Simulation summary

compound, symmetry, case, method, remark, result
GaSbSeTe₂, "C2/m, No. 12", -, r2SCAN+D3(BJ), -, lowest zone-center optical phonon frequency (negative if imaginary) 20.43 1/cm
In₃VNi₂Se₆, "P-62m, No. 189", -, MACE-MPA-0 (machine-learned potential), -, formation energy -0.26 eV atom⁻¹
MgZn₄Se₂Te₃, "R3m, No. 160", +2% uniaxial strain along [1-100], HSE12, -, computed electronic band gap 1.78 eV
SrSnZnSb2, Cmc21, -, DFT (r2SCAN), doubtful: it relaxed to a cell whose proportions differ from the given one's by over 8%; without LO-TO splitting, highest-frequency Γ mode without LO–TO splitting 156 1/cm
FrAsN₂, "Fd-3m, No. 227", -, LDA+SOC, -, lowest zone-center optical phonon frequency (negative if imaginary) -201.2 1/cm
SrPbHf₂O₆, "Imm2, No. 44", -1% uniaxial strain along [001], r2SCANh, -, computed electronic band gap 4.70 eV
Cs₂PbClBr₅, "I4mm, No. 107", -, DFT (LDA), -, formation energy -1.46 eV atom⁻¹
InSbS₃, "Cmc2₁, No. 36", -, DFT (LDA), -, atomic volume 22.5 Å^3/atom